When AlGaPAs in Pmm2, orthorhombic (at 1.5 GPa) is calculated with GGA-PBEsol, the distance from gallium to the furthest atom in its first coordination sphere is 2.422 angstrom and the change in cell volume is -1.827 %.

When GaCuTe2 in Pm, monoclinic (+1.6% biaxial strain in the (001) plane) is calculated with r2SCAN+D3(BJ), the distance from gallium to the furthest atom in its first coordination sphere is 2.715 angstrom and the lattice strain Δd/d_0 of the (001) planes is -2.064 %.

We ran GGA-PBEsol on FeCo6Ga3 in P21/m (-1.5% uniaxial strain along [100]) and found that its distance from gallium to the furthest atom in its first coordination sphere is 2.862 angstrom and its average Poisson strain is 0.516 %.

When AlGaZn2La in Imm2, orthorhombic (at 2 GPa) is calculated with r2SCAN meta-GGA, the distance from gallium to the furthest atom in its first coordination sphere is 2.588 angstrom and the change in cell volume is -2.350 %.

We ran HSE06 hybrid DFT on TaGa2SbO8 in Cmmm, orthorhombic (at 12 GPa) and found that its distance from gallium to the furthest atom in its first coordination sphere is 1.957 angstrom and its change in cell volume is -4.910 %.

When Ga3Sc2 in Immm, orthorhombic (+1.5% biaxial strain in the (100) plane) is calculated with r2SCAN meta-GGA, the distance from gallium to the furthest atom in its first coordination sphere is 2.541 angstrom and the lattice strain Δd/d_0 of the (100) planes is -1.008 %.

We ran r2SCAN+D3(BJ) on Ga2O3 in Pnma, orthorhombic (+0.75% uniaxial strain along [100]) and found that its distance from gallium to the furthest atom in its first coordination sphere is 1.978 angstrom and its average Poisson strain is -0.247 %.

We ran r2SCAN meta-GGA on GaIn3Te2S2 in F222, orthorhombic and found that its distance from gallium to the furthest atom in its first coordination sphere is 3.533 angstrom.

When Au2GaSn2 in Cmc21 (+1.2% uniaxial strain along [010]) is calculated with r2SCAN meta-GGA, the distance from gallium to the furthest atom in its first coordination sphere is 2.755 angstrom and the average Poisson strain is -0.470 %.

We ran r2SCAN meta-GGA on Ga3B3As4Bi2 in P3m1, trigonal (+4.5% uniaxial strain along [11-20]) (remark: doubtful: the result may have an error that comes from the set-up or the analysis) and found that its distance from gallium to the furthest atom in its first coordination sphere is 2.454 angstrom.

We ran HSE06 hybrid DFT on beta-Ga2Se3 in Cc (-0.5% uniaxial strain along [010]) and found that its distance from gallium to the furthest atom in its first coordination sphere is 2.472 angstrom and its average Poisson strain is 0.091 %.

When monoclinic Ga2S3 in Cc (+1.2% biaxial strain in the (001) plane) is calculated with HSE06 hybrid DFT, the distance from gallium to the furthest atom in its first coordination sphere is 2.343 angstrom and the lattice strain Δd/d_0 of the (001) planes is -0.088 %.

We ran r2SCAN meta-GGA on Ga4InCu2 in C2/m, monoclinic (-1.5% biaxial strain in the (100) plane) and found that its distance from gallium to the furthest atom in its first coordination sphere is 3.103 angstrom and its lattice strain Δd/d_0 of the (100) planes is 1.356 %.

We ran r2SCAN meta-GGA on YGa in Cmcm and found that its distance from gallium to the furthest atom in its first coordination sphere is 2.601 angstrom.

We ran r2SCAN meta-GGA on Y2Mn2Ga2B in C2/m (+0.5% biaxial strain in the (100) plane) and found that its distance from gallium to the furthest atom in its first coordination sphere is 2.586 angstrom and its lattice strain Δd/d_0 of the (100) planes is -0.337 %.

When GaHgCl4 in P-1, triclinic (at 1 GPa) is calculated with HSE06+D3, the distance from gallium to the furthest atom in its first coordination sphere is 2.254 angstrom.